DFT (LDA) gives Sc2ZrTiAu8 (I4/mmm) a D(E) averaged from about 0.4 eV below to about 0.4 eV above EF of 0.475 states/eV per atom, a maximum atom-resolved spin moment of 0.000 μB and an electron spin polarization in an energy window around EF of 7.04 %.
AM05 predicts that silver(II) sulphate (P-1, No. 2) (-1.5% biaxial strain in the (010) plane) has a D(E) averaged from about 0.4 eV below to about 0.4 eV above EF of 0.321 states/eV per atom.
AM05+SOC predicts that Hf2Li3Se6Zr (P-31m, No. 162) has a D(E) averaged from about 0.4 eV below to about 0.4 eV above EF of 0.390 states/eV per atom.
MS0 gives Al8CoFeHf2 (I4/mmm, No. 139) a D(E) averaged from about 0.4 eV below to about 0.4 eV above EF of 0.337 states/eV per atom, an electron spin polarization in an energy window around EF of 9.80 % and a maximum atom-resolved spin moment of 1.120 μB.
DFT (r2SCAN) gives CsNa2 (P6_3/mmc, No. 194) a D(E) averaged from about 0.4 eV below to about 0.4 eV above EF of 0.615 states/eV per atom.
AM05 gives O6TiZr5 (P-6, No. 174) a D(E) averaged from about 0.4 eV below to about 0.4 eV above EF of 0.156 states/eV per atom and a ΔH_mix relative to TiO (P-62m) and ZrO (P-62m) of 19.76 meV per atom.
AM05+U predicts that Ti2O3 (C2/m) (remark: doubtful: the cells may be in different spin or electronic states, so their differences needn't come from the stated change) has a D(E) averaged from about 0.4 eV below to about 0.4 eV above EF of 0.442 states/eV per atom.
DFT (PBEsol) predicts that Al6AsPS4 (C2/m, No. 12) has a D(E) averaged from about 0.4 eV below to about 0.4 eV above EF of 0.271 states/eV per atom, a Hill-averaged shear modulus GH of 38.51 GPa, a polycrystalline Young's modulus (Hill) of 100.6 GPa, a VRH Poisson's ratio of 0.306, a longitudinal wave speed cL in a polycrystal of 6.496 km/s and a polycrystalline transverse sound velocity of 3.436 km/s.
rSCAN predicts that HfIr9Ti2 (P-3m1, No. 164) has a D(E) averaged from about 0.4 eV below to about 0.4 eV above EF of 0.681 states/eV per atom.
vdW-DF3-opt2 gives NRe3 (P-6m2, No. 187) a D(E) averaged from about 0.4 eV below to about 0.4 eV above EF of 0.437 states/eV per atom.
MS2 predicts that B2 InPd has a D(E) averaged from about 0.4 eV below to about 0.4 eV above EF of 0.335 states/eV per atom.
DFT (PBEsol) predicts that MoN3TiZr (P312, No. 149) has a D(E) averaged from about 0.4 eV below to about 0.4 eV above EF of 0.420 states/eV per atom, a Hill-averaged shear modulus GH of 186.9 GPa, a polycrystalline Young's modulus (Hill) of 463.6 GPa, an elastic constant C11 of 482.4 GPa, an elastic constant C12 of 170.4 GPa and an elastic constant C13 of 177.0 GPa.
TPSS gives Cu4Ni2Sb3Sn3 (R32, No. 155) a D(E) averaged from about 0.4 eV below to about 0.4 eV above EF of 0.405 states/eV per atom.
DFT (r2SCAN) predicts that Ag3As4AuCa4 (Imm2, No. 44) has a D(E) averaged from about 0.4 eV below to about 0.4 eV above EF of 0.039 states/eV per atom.
DFT (PBEsol) gives Nb2TaW3 (P2/m, No. 10) a D(E) averaged from about 0.4 eV below to about 0.4 eV above EF of 0.734 states/eV per atom and a largest normal-mode wavenumber at the simulation cell's Brillouin-zone center of 270.6 cm^-1.
WC predicts that FeNbO6PbSr (F-43m, No. 216) (remark: not the ground state; doubtful: the run may have ended in a false, metastable or unconverged electronic or spin state) has a D(E) averaged from about 0.4 eV below to about 0.4 eV above EF of 0.436 states/eV per atom, an electron spin polarization in an energy window around EF of -48.10 % and a maximum atom-resolved spin moment of 1.275 μB.
DFT (LDA) gives ZrTiCo2Si2 (Imma) a D(E) averaged from about 0.4 eV below to about 0.4 eV above EF of 0.744 states/eV per atom and a ΔH_mix relative to ZrCoSi (P4/nmm) and TiCoSi (P4/nmm) of 25.48 meV per atom.
DFT (PBEsol) predicts that AuPt3Zn2 (P4/mmm, No. 123) has a D(E) averaged from about 0.4 eV below to about 0.4 eV above EF of 0.331 states/eV per atom.
r2SCAN+D3(BJ)-ATM predicts that Ti4S5Te3 (P3m1) (+1.2% uniaxial strain along [11-20]) has a D(E) averaged from about 0.4 eV below to about 0.4 eV above EF of 0.470 states/eV per atom, an E_strain of 0.842 meV per atom and a uniaxial stress (tension positive) of 1.122 GPa.
DFT (PBEsol) predicts that NiPdZn10 (C2/m, No. 12) has a D(E) averaged from about 0.4 eV below to about 0.4 eV above EF of 0.265 states/eV per atom.
MS-B86bl gives Ir2CdGa (Cmmm) a D(E) averaged from about 0.4 eV below to about 0.4 eV above EF of 0.447 states/eV per atom.
HSE12s+SOC predicts that VW (Pm-3m) (1 + 1 superlattice) has a D(E) averaged from about 0.4 eV below to about 0.4 eV above EF of 0.815 states/eV per atom.
hybrid DFT (HSE06) gives LuCo (P21/m) (remark: doubtful: it relaxed to a cell whose proportions differ from the given one's by over 8%) a D(E) averaged from about 0.4 eV below to about 0.4 eV above EF of 0.479 states/eV per atom and a largest normal-mode wavenumber at the simulation cell's Brillouin-zone center of 256.5 cm^-1.
DFT (LDA) gives Ir3Mo (Pm-3m, No. 221) a D(E) averaged from about 0.4 eV below to about 0.4 eV above EF of 0.776 states/eV per atom.